{"compound": "F₆MgRh", "space_group": "C2/m, no. 12", "method": "r2SCAN+rVV10", "in-plane effective mass of holes [mₑ]": 17, "mdh* [mₑ]": 16, "300 K effective density of valence-band states NV [per cm³]": 1.6e+21, "energy offset ΔE to the next same-spin valence band [eV]": 0.18, "energy distance to the opposite-spin VBM [eV]": 0.23}
{"compound": "Ti3Pd4Sn2", "space_group": "P-3m1", "method": "r2SCAN meta-GGA", "imaginary part of the interband dielectric function at 3 eV": 15, "imaginary part of the interband dielectric function at 5 eV": 9.2}
{"compound": "SrEu2NpO6", "space_group": "C2/m", "method": "r2SCAN meta-GGA", "modulus of the Eu atomic spin moment with SO coupling [μ_B]": 6.39, "modulus of the Np atomic spin moment with SO coupling [μ_B]": 1.52}
{"compound": "NaHf2VF11", "space_group": "C2/m", "method": "r2SCAN+U", "unsigned quadrupole coupling constant (QCC) of Hf [MHz]": 1351, "highest-frequency Hf NQR line [MHz]": 268, "main component Vzz of the EFG tensor at V [×10²¹ V/m²]": 0.42, "electric field gradient asymmetry η at the vanadium nucleus": 0.20, "unsigned quadrupole coupling constant (QCC) of V [MHz]": 0.530, "highest-frequency V NQR line [MHz]": 0.113}
{"compound": "C₂H₄N₆O₂", "space_group": "C2/c, no. 15", "method": "r2SCAN+rVV10", "carbon 2p occupation number per atom": 2.2, "centroid of the occupied C 2p PDOS (E_VBM = 0) [eV]": -6.11, "hydrogen 1s occupation number per atom": 0.5, "centroid of the occupied H 1s PDOS (E_VBM = 0) [eV]": -7.81, "oxygen 2p occupation number per atom": 4.4, "centroid of the occupied O 2p PDOS (E_VBM = 0) [eV]": -3.78}
{"compound": "AlCu₄Zr₅", "space_group": "P4/mmm, no. 123", "method": "r2SCAN meta-GGA", "main component Vzz of the EFG tensor at Al [×10²¹ V/m²]": -2.34, "electric field gradient asymmetry η at the aluminum nucleus": 0.00, "unsigned quadrupole coupling constant (QCC) of Al [MHz]": 8.28, "highest-frequency Al NQR line [MHz]": 2.49}
{"compound": "Na₂O₇V₂Zn", "space_group": "P-42₁m, no. 113", "method": "r2SCAN shifted to the HSE06 gap", "static index of refraction (electronic only)": 1.83, "optical permittivity ε_opt": 3.36, "refractive index at 589 nm": 1.88, "static electronic birefringence": 0.037, "optical birefringence at 589 nm": 0.034, "Vd": 27}
{"compound": "C9H13Cl3N2O", "space_group": "P-1", "method": "r2SCAN+rVV10", "carbon 2p occupation number per atom": 2.7, "centroid of the occupied C 2p PDOS (E_VBM = 0) [eV]": -5.57, "hydrogen 1s occupation number per atom": 0.7, "centroid of the occupied H 1s PDOS (E_VBM = 0) [eV]": -5.87, "oxygen 2p occupation number per atom": 4.7, "centroid of the occupied O 2p PDOS (E_VBM = 0) [eV]": -3.31}
{"compound": "In3Sn2", "space_group": "R-3m", "method": "r2SCAN meta-GGA", "plasma energy [eV]": 9.30, "root mean square (RMS) electron velocity on the Fermi surface [×10⁵ m/s]": 13.7, "ρ·λ [×10⁻¹⁶ Ω m²]": 8.10, "smallest principal plasma frequency [eV]": 8.99, "ωp,max [eV]": 9.46, "ρ × λ (best axis) [×10⁻¹⁶ Ω m²]": 7.73}
{"compound": "CaY2Po4", "space_group": "P2/m", "method": "r2SCAN+rVV10", "electronic density of states N(EF) with SO coupling [per eV per atom]": 0.01}
{"compound": "FGa₂La₆N", "space_group": "Fm-3m, no. 225", "method": "r2SCAN+rVV10", "main component Vzz of the EFG tensor at La [×10²¹ V/m²]": -7.89, "electric field gradient asymmetry η at the lanthanum nucleus": 0.00, "unsigned quadrupole coupling constant (QCC) of La [MHz]": 39.3, "highest-frequency La NQR line [MHz]": 8.42, "main component Vzz of the EFG tensor at Ga [×10²¹ V/m²]": 0.00, "main component Vzz of the EFG tensor at N [×10²¹ V/m²]": 0.00}
{"compound": "BaLa₅P₆", "space_group": "C2/m, no. 12", "method": "r2SCAN+rVV10", "mean imaginary part of the interband dielectric function from 800 to 2500 nm": 5.9}
{"compound": "Rb2PuTa3O12", "space_group": "R-3m", "method": "r2SCAN+U", "rubidium 4p occupation number per atom": 6.0, "centroid of the occupied Rb 4p PDOS (E_VBM = 0) [eV]": -9.18, "plutonium 6d occupation number per atom": 1.6, "centroid of the occupied Pu 6d PDOS (E_VBM = 0) [eV]": -3.71, "plutonium 5f occupation number per atom": 4.7, "centroid of the occupied Pu 5f PDOS (E_VBM = 0) [eV]": -2.27}
{"compound": "CoGaHfPd", "space_group": "F-43m, no. 216", "method": "r2SCAN meta-GGA", "average volume per atom [Å^3/atom]": 15.2}
{"compound": "LiAc2HS3", "space_group": "Immm", "method": "r2SCAN meta-GGA", "band gap Eg neglecting spin-orbit coupling (r2SCAN) [eV]": 1.57}
{"compound": "Cu₂LaMg₂Sn₂", "space_group": "R-3m, no. 166", "method": "r2SCAN meta-GGA", "tin 5s occupation number per atom": 1.5, "occupied Sn 5s band center relative to the Fermi level [eV]": -8.14, "tin 5p occupation number per atom": 3.8, "occupied Sn 5p band center relative to the Fermi level [eV]": -2.89}